First-principles data

magnesium oxide [Fm-3m], B substitutional on O (B_O), uncharged, 3 unpaired e⁻ / PBEsol / B–Mg distance to the 6 nearest Mg neighbors 2.21 Å / radial force constant kr between B and each of its 6 nearest Mg neighbours 5.3 eV/Å²